ωB97M-V/SMD//B3LYP-D4 gives F⁻-induced Si–O bond scission in the SiO2 model cluster Si(OSiH3)F2-OSiH3 in water (plus 4 explicit H2O, etchant conc. 1 M, proceeding associatively) (remark: this method missed its lab check) an electronic energy of the third intermediate relative to the separated reactants (adduct) of -59.8 kJ/mol, an electronic energy of the fourth transition state relative to the separated reactants (Si-O breaks) of -56.3 kJ/mol and an electronic energy of the product complex relative to the separated reactants of -81.1 kJ/mol.
ωB97M-V/SMD//B3LYP-D4 predicts that the aqueous cleavage of the Si-N bond of Si(NH2)2(OH)-NHSiH3 (a cluster model of silicon nitride) by H3PO4 (6 further explicit waters, etchant at 1 mol/L, associative path) (remark: this method missed its lab check) has an electronic energy of the third intermediate relative to the separated reactants (adduct) of -132.9 kJ/mol, an electronic energy of the fourth transition state relative to the separated reactants (H transfer) of -123.9 kJ/mol, an electronic energy of the fourth intermediate relative to the separated reactants (adduct) of -134.2 kJ/mol, an electronic energy of the fifth transition state relative to the separated reactants (2 H transfers) of -115.0 kJ/mol, an electronic energy of the fifth intermediate relative to the separated reactants (adduct) of -172.6 kJ/mol and an electronic energy of the sixth transition state relative to the separated reactants (Si-N breaks) of -134.5 kJ/mol.
ωB97M-V/SMD//B3LYP-D4 gives the aqueous cleavage of the Si-N bond of Si(NH2)(OH)2-NH2 (a cluster model of silicon nitride) by two HF (3 further explicit waters, etchant at 1 mol/L, its parts already together, associative path) (remark: this method missed its lab check) an electronic energy of the third intermediate relative to the separated reactants (adduct) of -203.2 kJ/mol, an electronic energy of the fourth transition state relative to the separated reactants (Si-N breaks) of -151.2 kJ/mol and an electronic energy of the product complex relative to the separated reactants of -204.7 kJ/mol.
ωB97M-V/SMD//B3LYP-D4 predicts that the aqueous cleavage of the Si-N bond of Si(NH2)2(OH)-NHSiH3 (a cluster model of silicon nitride) by OH⁻ (4 further explicit waters, etchant at 1 mol/L, associative path) (remark: this method missed its lab check) has an electronic energy of the third intermediate relative to the separated reactants (adduct) of -31.4 kJ/mol, an electronic energy of the fourth transition state relative to the separated reactants (H transfer) of -29.6 kJ/mol, an electronic energy of the fourth intermediate relative to the separated reactants (adduct) of -46.1 kJ/mol, an electronic energy of the fifth transition state relative to the separated reactants (H transfer) of -38.9 kJ/mol, an electronic energy of the fifth intermediate relative to the separated reactants (adduct) of -46.4 kJ/mol and an electronic energy of the sixth transition state relative to the separated reactants (Si-N breaks) of -45.0 kJ/mol.
ωB97M-V/SMD//B3LYP-D4 predicts that the Si-Si bond-cleavage reaction of SiH(NH2)2-SiH3 with HF in aqueous medium (Si-rich silicon nitride cluster model) (plus 3 explicit H2O, etchant conc. 1 M, proceeding associatively) (remark: this method missed its lab check) has an electronic energy of the third intermediate relative to the separated reactants (adduct) of -140.2 kJ/mol, an electronic energy of the fourth transition state relative to the separated reactants (Si-Si breaks) of -88.5 kJ/mol, an electronic energy of the fourth intermediate relative to the separated reactants (with the bond broken and a new group on the center) of -116.3 kJ/mol, an electronic energy of the fifth transition state relative to the separated reactants (H transfer) of -98.9 kJ/mol and an electronic energy of the product complex relative to the separated reactants of -246.0 kJ/mol.
ωB97M-V/SMD//B3LYP-D4 gives the aqueous cleavage of the Ge-O bond of GeF3-OSi(OH)3 (a cluster model of a silicate of Ge) by acid hydrolysis with H3O⁺ (plus 3 explicit H2O, etchant conc. 1 M, proceeding associatively) (remark: this method missed its lab check) an electronic energy of the third intermediate relative to the separated reactants (adduct) of -81.0 kJ/mol, an electronic energy of the fourth transition state relative to the separated reactants (Ge-O breaks and 2 H transfers) of -45.4 kJ/mol and an electronic energy of the product complex relative to the separated reactants of -93.2 kJ/mol.
ωB97M-V/SMD//B3LYP-D4 predicts that cleavage of the Ti–N bond in TiF3-NHTi(OH)3 by HO2⁻ in aqueous solution, the O-O bond of the attacking HO2⁻ staying whole, TiF3-NHTi(OH)3 modelling oxidized Ti nitride surfaces (plus 3 explicit H2O, etchant conc. 1 M, route beginning with attachment of the incoming group to the metal) (remark: this method missed its lab check; includes the metal's uptake of water; the metal may hold too few waters; forms with a further bridge, which can be much lower, were left out) has an electronic energy of the third intermediate relative to the separated reactants (with the bond whole and a new group other than water on the metal) of -257.1 kJ/mol, an electronic energy of the fourth transition state relative to the separated reactants (Ti-N breaks) of -228.1 kJ/mol and an electronic energy of the product complex relative to the separated reactants of -311.7 kJ/mol.